r²SCAN predicts that an In atom (bonded to 4 O; 3.10 Å from the defect) at an O vacancy (charge +2; the missing O was bonded to 2 In, 1 Ga and 1 Zn; nearest metals Zn at 1.9 Å, Ga at 2.0 Å, In at 2.3 Å, In at 3.1 Å and In at 3.6 Å) in low-density amorphous InGaZnO$_4$ (5.24 g/cm³) (remark: not checked against measurements; a learned potential made the glass; includes a lasting rearrangement of the glass; without the cell's charged background, about 0.2 eV higher per unit of positive charge; with the core hole its sign may differ) has an initial-state ΔBE(In 1s) vs. the In mean in the defect-free film of 0.67 eV and an initial-state In 1s core-level shift (CLS) from the same atom's binding energy in the pristine structure of 0.33 eV.